Calculated properties

We ran DFT-PBEsol on orthorhombic SrCaMn4Ge4 in Cmmm, orthorhombic and found that its density of states within about 0.2 eV of the Fermi level is 0.527 states/eV per atom, its spin polarisation near the Fermi level is -34.27 % and its largest spin moment on one atom is 2.174 μB.
We ran DFT-r2SCAN on HfNbCr4 in F-43m (+3% biaxial strain in the (110) plane) and found that its density of states within about 0.2 eV of the Fermi level is 0.599 states/eV per atom, its energy relative to the unstrained cell is 24.78 meV/atom and its mean in-plane stress, positive in tension is 8.883 GPa.
We ran DFT-r2SCAN on orthorhombic Si5C3 in Amm2, orthorhombic (remark: doubtful: it relaxed to a cell whose proportions differ from the given one's by over 8%) and found that its density of states within about 0.2 eV of the Fermi level is 0.231 states/eV per atom.
When CuIn2SnBi in P3m1 is calculated with DFT-PBEsol, the density of states within about 0.2 eV of the Fermi level is 0.520 states/eV per atom.
We ran DFT (LDA) on trigonal V2PtS4Se2 in P3m1, trigonal and found that its density of states within about 0.2 eV of the Fermi level is 0.482 states/eV per atom, its spin polarisation near the Fermi level is 36.00 % and its largest spin moment on one atom is 1.002 μB.
We ran HSE06+D3(BJ) on tetragonal SnNI in P4/nmm, tetragonal and found that its density of states within about 0.2 eV of the Fermi level is 0.397 states/eV per atom.
We ran DFT-PBEsol on tetragonal HfTa3P2 in I4mm, tetragonal and found that its density of states within about 0.2 eV of the Fermi level is 0.530 states/eV per atom, its Drude plasma energy (mean over directions) is 4.470 eV, its Drude plasma energy (in the basal plane) is 4.513 eV, its Drude plasma energy (along c) is 4.381 eV, its resistivity times mean free path, ρλ (mean over directions) is 12.02 10⁻¹⁶ Ω m² and its resistivity times mean free path, ρλ (in the basal plane) is 11.84 10⁻¹⁶ Ω m².
We ran rSCAN on cubic TiTaMoRh in F-43m, cubic (remark: doubtful) and found that its density of states within about 0.2 eV of the Fermi level is 0.447 states/eV per atom.
When MgTaN2 in R-3m is calculated with SG4, the density of states within about 0.2 eV of the Fermi level is 0.255 states/eV per atom, the mean Fermi velocity is 6.853 10⁵ m/s, the Drude plasma energy (mean over directions) is 5.662 eV, the Drude plasma energy (in the basal plane) is 6.592 eV, the Drude plasma energy (along c) is 3.043 eV and the resistivity times mean free path, ρλ (mean over directions) is 10.98 10⁻¹⁶ Ω m².
We ran r2SCAN+SOC on tetragonal CaTi2Pt2 in I4/mmm, tetragonal (using the CaZr2Pt2 cell parameters) and found that its density of states within about 0.2 eV of the Fermi level is 0.648 states/eV per atom.
When tetragonal Cu2AgZn in P4/mmm, tetragonal (using the Pd2AgZn cell parameters) is calculated with DFT-PBEsol, the density of states within about 0.2 eV of the Fermi level is 0.306 states/eV per atom and the mean Fermi velocity is 9.866 10⁵ m/s.
When tetragonal CaCdCu in P4/nmm, tetragonal is calculated with TM, the density of states within about 0.2 eV of the Fermi level is 0.526 states/eV per atom.
We ran DFT-r2SCAN on tetragonal Fe6ZnSi in P4/mmm, tetragonal (remark: doubtful: it relaxed to a cell whose proportions differ from the given one's by over 8%) and found that its density of states within about 0.2 eV of the Fermi level is 0.498 states/eV per atom, its spin polarisation near the Fermi level is -28.30 %, its shear modulus (Hill average) is 60.96 GPa, its Young's modulus (Hill average) is 163.9 GPa, its elastic constant C11 is 233.3 GPa and its elastic constant C12 is 138.6 GPa.
We ran DFT-HSE06 on L12 Fe3Pt (remark: doubtful: the run may have ended in a false, metastable or unconverged electronic or spin state) and found that its density of states within about 0.2 eV of the Fermi level is 0.731 states/eV per atom, its spin polarisation near the Fermi level is -78.13 % and its largest spin moment on one atom is 3.314 μB. Experiment gives it an ordered moment of 2.7 μB (ordered fcc, for Fe).
We ran SCAN+rVV10 on hexagonal SrAg5 in P6/mmm, hexagonal ((11-20)-plane biaxial strain: +3%) and found that its density of states within about 0.2 eV of the Fermi level is 0.366 states/eV per atom and its mean in-plane stress, positive in tension is 3.353 GPa.
When hexagonal Sc2Se in P63/mmc, hexagonal is calculated with DFT-HSE06, the density of states within about 0.2 eV of the Fermi level is 1.321 states/eV per atom.